## lanthanum and yttrium co-doped monoclinic Hf0.5Zr0.5O2 (P21/c) on 3.12% and 3.12% of cation sites respectively, with 1.56% of O sites vacant for charge compensation, σ = 0, single SQS configuration, Hf15Zr15LaYO63
HSE06 on r²SCAN+rVV10 geometries results
remark: not checked against measurements
ΔE relative to the polar Pca2_1 phase: -47.6 meV per formula unit

## monoclinic P21/c phase of HfO2 with 6.25 cat.% Y, a compensating O-vacancy site fraction of 1.56% and an uncompensated one of 1.56%, σ = 0, single SQS configuration, Hf30Y2O62
r²SCAN+rVV10 results
remark: not checked against measurements
ΔE relative to the polar Pca2_1 phase: -28.0 meV per formula unit

## antipolar orthorhombic (Pbca) HfO2 with Ce on 12.5% of the cation sites, with the dopants filling adjacent cation planes in turn, normal to the polar phase's c axis, fully relaxed Hf28Ce4O64 supercell
r²SCAN+rVV10 results
remark: not checked against measurements
ΔE relative to the polar Pca2_1 phase: -15.5 meV per formula unit

## tetragonal P42/nmc ZrO2 co-doped with Y on 6.25% of cation sites and F on 3.12% of anion sites, σ = 0, single SQS configuration, Zr30Y2O62F2
HSE06 on r²SCAN+rVV10 geometries results
remark: the same calculation in r2SCAN+rVV10 missed its lab check
ΔE relative to the polar Pca2_1 phase: 31.6 meV per formula unit

## Sn-doped antipolar orthorhombic Pbca HfO2 with 12.5% of the cation sites occupied by Sn, σ = 0, single SQS configuration, Hf28Sn4O64
r²SCAN+rVV10 results
remark: not checked against measurements
ΔE relative to the polar Pca2_1 phase: -16.9 meV per formula unit

## HfO2, tetragonal, S.G. P42/nmc, 3.12% of cation sites occupied by Si, σ = 0, single SQS configuration, Hf31SiO64
r²SCAN+rVV10 results
remark: this method missed its lab check
ΔE relative to the polar Pca2_1 phase: 28.1 meV per formula unit

## yttrium and gallium co-doped monoclinic Hf0.5Zr0.5O2 (P21/c) on 6.25% and 6.25% of cation sites respectively, with 3.12% of O sites vacant for charge compensation, σ = 0, single SQS configuration, Hf14Zr14Y2Ga2O62
LDA results
remark: not checked against measurements
ΔE relative to the polar Pca2_1 phase: -25.5 meV per formula unit

## nonpolar Pbcn phase of HfO2 with 6.25% cation-site Sc and 3.12% anion-site F substitution, σ = 0, single SQS configuration, Hf30Sc2O62F2
r²SCAN+rVV10 results
remark: not checked against measurements
ΔE relative to the polar Pca2_1 phase: 74.0 meV per formula unit

## Pbcn-phase HfO2:W (W on 12.5% of cation sites) with compensating cation vacancies on 6.25% of cation sites, σ = 0, single SQS configuration, Hf26W4O64
HSE06 on r²SCAN+rVV10 geometries results
remark: not checked against measurements
ΔE relative to the polar Pca2_1 phase: -54.6 meV per formula unit

## (Gd, Nb) co-doped monoclinic HfO2 (P21/c) with 3.12% Gd and 3.12% Nb on the cation sites, σ = 0, single SQS configuration, Hf30GdNbO64
LDA results
remark: not checked against measurements
ΔE relative to the polar Pca2_1 phase: -44.9 meV per formula unit

## yttrium and germanium co-doped monoclinic Hf0.5Zr0.5O2 (P21/c) on 6.25% and 3.12% of cation sites respectively, with 1.56% of O sites vacant for charge compensation, σ = 0, single SQS configuration, Zr15Hf14Y2GeO63
r²SCAN results
remark: not checked against measurements
ΔE relative to the polar Pca2_1 phase: -42.6 meV per formula unit

## P42/nmc-phase ZrO2 with 12.5% La and 6.25% Ce cation substitution, compensated by vacancies on 3.12% of the O sites, σ = 0, single SQS configuration, Zr26La4Ce2O62
r²SCAN+rVV10 results
remark: this method missed its lab check; the polar phase is strongly distorted; the tetragonal cell is distorted, and is tetragonal only on average
ΔE relative to the polar Pca2_1 phase: -21.7 meV per formula unit

## antipolar orthorhombic Pbca Hf0.5Zr0.5O2 with a gallium cation fraction of 18.8% and a compensating oxygen-vacancy concentration of 4.69% of O sites, σ = 0, single SQS configuration, Hf13Zr13Ga6O61
r²SCAN results
remark: not checked against measurements
ΔE relative to the polar Pca2_1 phase: -4.4 meV per formula unit

## ZrO2, tetragonal, S.G. P42/nmc, cation sites 12.5% Lu and 12.5% Ta, σ = 0, single SQS configuration, Zr24Lu4Ta4O64
r²SCAN results
remark: the same calculation in r2SCAN+rVV10 missed its lab check
ΔE relative to the polar Pca2_1 phase: 5.7 meV per formula unit

## P42/nmc-phase ZrO2 with 12.5% Y and 6.25% Ce cation substitution, compensated by vacancies on 3.12% of the O sites, σ = 0, single SQS configuration, Zr26Y4Ce2O62
GGA-PBEsol results
remark: the same calculation in r2SCAN+rVV10 missed its lab check; the polar phase is strongly distorted
ΔE relative to the polar Pca2_1 phase: -34.8 meV per formula unit

## monoclinic (P21/c) HfO2 with Mn on 6.25% of the cation sites and compensating vacancies on 3.12% of the O sites, stress-free, one quasi-random Hf30Mn2O62 cell
r²SCAN+rVV10 results
remark: not checked against measurements
ΔE relative to the polar Pca2_1 phase: -41.0 meV per formula unit

## Te-doped antipolar orthorhombic Pbca ZrO2 with 12.5% of the cation sites occupied by Te, σ = 0, single SQS configuration, Zr28Te4O64
r²SCAN+rVV10 results
remark: not checked against measurements
ΔE relative to the polar Pca2_1 phase: 13.1 meV per formula unit

## Te-doped monoclinic Hf0.5Zr0.5O2 (P21/c) with 3.12% of cation sites substituted, σ = 0, single SQS configuration, Zr16Hf15TeO64
HSE06 on r²SCAN+rVV10 geometries results
remark: not checked against measurements
ΔE relative to the polar Pca2_1 phase: -68.6 meV per formula unit

## Yb-doped tetragonal (P42/nmc) Hf0.5Zr0.5O2 with Yb on 18.8% of cation sites and compensating vacancies on 4.69% of O sites, σ = 0, single SQS configuration, Hf13Zr13Yb6O61
GGA-PBEsol results
remark: the same calculation in r2SCAN+rVV10 missed its lab check; the polar phase is strongly distorted; nearer to cubic than to tetragonal
ΔE relative to the polar Pca2_1 phase: -45.8 meV per formula unit

## HfO2, tetragonal, S.G. P42/nmc, cation sites 12.5% La and 6.25% W, σ = 0, single SQS configuration, Hf26La4W2O64
r²SCAN results
remark: the same calculation in r2SCAN+rVV10 missed its lab check; the tetragonal cell is distorted, and is tetragonal only on average
ΔE relative to the polar Pca2_1 phase: -19.5 meV per formula unit

## monoclinic (P21/c) HfO2 with Gd on 3.12% of the cation sites and F on 1.56% of the anion sites, stress-free, one quasi-random Hf31GdO63F cell
r²SCAN results
remark: not checked against measurements
ΔE relative to the polar Pca2_1 phase: -56.9 meV per formula unit

## antipolar orthorhombic (Pbca) HfO2 with In on 12.5% of the cation sites and Ta on 12.5% of the cation sites, stress-free, one quasi-random Hf24In4Ta4O64 cell
r²SCAN results
remark: not checked against measurements
ΔE relative to the polar Pca2_1 phase: -12.6 meV per formula unit

## antipolar o-Hf0.5Zr0.5O2 (Pbca) with 6.25% of cation sites occupied by Lu and 6.25% by Ta, σ = 0, single SQS configuration, Hf14Zr14Lu2Ta2O64
GGA-PBEsol results
remark: not checked against measurements
ΔE relative to the polar Pca2_1 phase: -14.1 meV per formula unit

## In-doped tetragonal (P42/nmc) HfO2 with In on 6.25% of cation sites and compensating vacancies on 1.56% of O sites, σ = 0, single SQS configuration, Hf30In2O63
GGA-PBEsol results
remark: the same calculation in r2SCAN+rVV10 missed its lab check; the tetragonal cell is distorted, and is tetragonal only on average
ΔE relative to the polar Pca2_1 phase: 43.8 meV per formula unit